DFT results

[PET-MAD-S 1.6 (machine-learned potential)] HfThF8 in I-4m2: B_0 = 70 GPa
[PBEsol] rhombohedral CdZn₄Se₅ in R3m, rhombohedral, biaxial ε_∥ = -2.25%, (0001) plane: elastic strain energy = 8.897 meV/atom, average in-plane stress (tensile positive) = -2.768 GPa
[PBEsol] trigonal Mg₃Cd₃Se₅Te in P3m1, trigonal, ε_[0001] = -1.6%, uniaxial: volume per atom = 27.9 Å^3/atom
[WC] hexagonal BaPdO₃ in P6₃/mmc, hexagonal (remark: doubtful: it includes the strain energy of another functional's geometry): relative total energy (P63mc phase taken as zero) = 15.24 meV/atom
[PET-OMAD-S (machine-learned potential)] tetragonal BaSr₃S₄ in P4/mmm, tetragonal: Hill shear modulus = 29.40 GPa, VRH Young's modulus = 73.41 GPa, C11 = 85.56 GPa, C12 = 43.31 GPa, C13 = 17.02 GPa, C33 = 111.8 GPa
[LDA] monoclinic In₂TeS₄ in C2/m, monoclinic, biaxial ε_∥ = -2.25%, (001) plane: frequency of the lowest Γ-point optical mode (negative values denote imaginary frequencies) = 41.67 cm-1
[PET-OMat-S (machine-learned potential)] orthorhombic In₂Ga₃AsSb₄ in Imm2, orthorhombic: Hill shear modulus = 23.48 GPa, VRH Young's modulus = 59.41 GPa, Voigt-Reuss-Hill Poisson ratio ν_VRH = 0.265, Vickers hardness (empirical model) = 3.546 GPa, v_L (polycrystal) = 3.714 km s⁻¹, polycrystalline transverse sound velocity = 2.100 km s⁻¹
[PBEsol] orthorhombic NbIr in Cmmm, orthorhombic: frequency of the lowest Γ-point optical mode (negative values denote imaginary frequencies) = 70.34 cm-1